First-principles data

| Compound | Symmetry | Theory | Cell volume per atom [Å^3/atom] |
|---|---|---|---|
| Y8CAs3Te4 | R-3m, rhombohedral | r2SCAN+rVV10 | 26 |
| Tm5Pt3 | P6_3/mcm, hexagonal | r2SCAN | 22 |
| LaNiZn3 | Cmcm, orthorhombic | r2SCAN | 18 |
| LaCoSn3 | Cmmm, orthorhombic | r2SCAN | 25 |
| Sc3Pd2 | P4/mmm, tetragonal | r2SCAN | 19 |
| LaCeCu2O2Te2 | P4mm | r2SCAN | 20 |
| Cu3MgFe4O12 | Im-3, cubic | r2SCAN+U | 10 |
| Cs2Zn3GeP4 | C222, orthorhombic | r2SCAN+rVV10 | 24 |
| HfMoSb4 | Cm, monoclinic | r2SCAN | 23 |
| LaSc5Rh4 | P4/mmm, tetragonal | r2SCAN | 19 |
| La3RuCu | C2/m, monoclinic | r2SCAN | 27 |
| Fe12SiB5 | Immm, orthorhombic | r2SCAN | 10 |